Simulation summary

When Ni replacing Zr (Ni_Zr) in monoclinic ZrO2 [P21/c] (spin state with total moment 2 μB for defect charge 0 and 1 μB for defect charge -1) is calculated with HISS (remark: the same atoms are lower as another defect; a lower electronic state was found; the host also self-traps holes; from an extrapolated curve; such barriers missed their lab check, and real ones can be far lower), the classical h⁺ capture barrier (CCD curve crossing, q_initial = -1) is 0.00 eV. When a bilayer of GaSe-type GaInS2 (S-In-Ga-S from the bottom) on SnSe2 sliding from AbC AccA to AbC BaaB stacking (sites lettered from the bottom, anions in capitals, strained to a common lattice) is calculated with DFT (LDA) (remark: not checked against measurements; the LDA lacks long-range dispersion), the interlayer binding energy (in AbC AccA stacking) is 10.18 meV/Å². When a surface O atom (bonded to H and Si; donating an H bond to Br; 1.3 Å below the adsorbate-free surface's top heavy atom) beside reacted HBr (split into CH3Br (with CH3 from the slab, with no bond to the surface) and H (on O)) on α-cristobalite SiO2(101) with a surface OCH3 density of 4.9 nm⁻² (adsorption density 0.61 nm⁻²) is calculated with r2SCAN ΔSCF on r2SCAN+rVV10 geometries (remark: its lab check passed, but had no case like this; other products may be lower), the O 1s BE (vs. E_vac of the adsorbate-free surface, one-point calibration to experiment) is 537.15 eV, the binding energy offset of the oxygen 1s photoemission peak from the substrate's own peak is 0.30 eV, the initial-state O 1s chemical shift referenced to the substrate signal is -0.05 eV and the relaxation contribution to the O 1s chemical shift with respect to the substrate peak is 0.35 eV. We ran DFT-r2SCAN on an O atom (bonded to 3 In and 1 Zn; 2.79 Å from the defect) at an O vacancy holding one H (charge -1; as H on metal; the missing O was bonded to 3 In; nearest metals In at 1.4 Å, In at 2.2 Å, In at 2.6 Å, In at 3.6 Å and Ga at 3.8 Å) in non-crystalline In–Ga–Zn oxide with [In]:[Ga]:[Zn] = 4:1:1 (remark: not checked against measurements; a learned potential made the glass; metals trap two of the electrons, and in HSE06 such forms are almost never as stable as charge +1; includes a lasting rearrangement of the glass; without the cell's charged background, about 0.2 eV higher per unit of positive charge; with the core hole its sign may differ) and found that its initial-state O 1s core-level binding energy shift relative to the O average in the defect-free film is -0.40 eV and its ΔE_B(O 1s, initial state) with respect to the same site in the defect-free cell is 0.07 eV. When vacancy-compensated Al-doped zinc-blende ZnO (Al on 12.5% and vacancies on 6.25% of cation sites) (σ = 0, single SQS configuration, Zn39Al6O48) is calculated with HSE06 on r2SCAN+rVV10 geometries (remark: this method missed its lab check), the calculated electronic band gap (counting any defect levels) is 2.38 eV. We ran DFT-r2SCAN on defect complex of an oxygen vacancy and an added chlorine atom near the a-HfO2/a-SiO2 heterointerface (depth in a-HfO2 = 0.3 Å, relative to interface 1) (remark: one site in one model; a lower structure may be missing; not checked against measurements) and found that its E_reaction (passivation, Cl2 reservoir) at E_F = E_midgap of amorphous HfO2, negative for exothermic is -2.26 eV and its reaction energy of passivation by HCl with release of 1/2 H2, Fermi level at midgap of amorphous HfO2 (negative = exothermic) is -1.30 eV. We ran PBEsol on r2SCAN geometries on an Zn atom dissolved interstitially in amorphous Na2Si2O5 (total charge +2, sample mean over the set of cells) (remark: not checked against measurements; a learned potential made the glass; a lower path may be missing) and found that its energy barrier to migrate 10 Å from the most stable site is 1.72 eV. We ran rev-vdW-DF2 on the Ni(CH2CHCH)/NiAl(110) adsorption system (Al/Ni-terminated, 6.4 Al(CH3)/nm² preadsorbed) (slab area 0.94 × 10⁻¹⁴ cm² per cell) (remark: the layer rearranges into a higher form than its reference, and a lower one may exist; an adsorbed state may be short-lived) and found that its Bader charge on the adsorbate (net) is -2.51 e and its adsorption-induced work function change is 0.14 eV. When a Si atom (bonded to 3 O at 1.62 to 1.67 Å and 1 Si at 2.49 Å; 1.3 Å from the defect's centre; 4.6 Å into the amorphous SiO2 from the interface at the C face (000-1) of 4H-SiC) at an O vacancy (charge 0; 4.3 Å into the amorphous SiO2 from the interface at the C face (000-1) of 4H-SiC) in a stack of 4H-SiC with SiO2 films on its polar faces is calculated with PBEsol ΔSCF on HSE06 geometries (remark: atoms' shifts narrowly missed their lab check; one small model of the interface; the frozen core made Si's shifts 12% too large in test molecules), the ΔBE (Si 2p, same atom, with defect minus without) is -0.58 eV, the Si 2p chemical shift due to initial-state effects, relative to the same atom in the defect-free system is -0.04 eV and the final-state (screening) contribution to the Si 2p binding energy shift relative to the same atom in the defect-free structure is -0.54 eV. When the aqueous cleavage of the Si-C bond of Si(OH)F2-CH2SiH3 (a cluster model of SiC or SiCO) by water (helped by NH3) (3 additional explicit water molecules, 1 M etchant, associative mechanism) is calculated with ωB97M-V/SMD//B3LYP-D4 (remark: this method missed its lab check), the Gibbs free energy of activation ΔG‡ at 25 °C for the greatest climb from the reactants or any previously reached minimum is 136.8 kJ mol⁻¹, the decadic logarithm of the Eyring–Polanyi rate per bond in s⁻¹ at 25 °C with etchant at 1 mol dm⁻³ is -11.2 and the log k_2 (Eyring, per bond, k_2 in M⁻¹ s⁻¹, 25 °C, infinite dilution) is -10.1. When Zn replacing Ti (Zn_Ti) in anatase TiO2 (spin state with total moment 1 μB for defect charge -1 and 0 μB for defect charge -2) is calculated with DFT-r2SCAN (remark: one charge is never the lowest (negative U); such values missed their lab check), the ħω_eff, charge state q = -1, along the -1/-2 configuration coordinate is 35 meV, the lattice relaxation energy in charge state -2, starting from the relaxed structure of charge state -1 is 1.26 eV, the Huang–Rhys factor S for relaxation in charge state -2 from the geometry of charge state -1 is 26, the ħω_eff, charge state q = -2, along the -1/-2 configuration coordinate is 43 meV and the free-to-bound emission linewidth at 0 K (electron capture in charge state -1) is 0.60 eV. When the edge-site SiF2-Si bond of a Si10 cluster model of H-terminated Si(100), oxidized in water by a H2O2 + HCl mixture (3 explicit H2O added, c(etchant) = 1 mol/L, etchant parts already associated, alternative path other than the lowest, one-step oxidation) is calculated with PBE0-D3(BJ)/SMD//B3LYP-D4 (remark: this method missed its lab check), the Gibbs free energy of activation ΔG‡ at 25 °C for the greatest climb from the reactants or any previously reached minimum is 76.6 kJ mol⁻¹.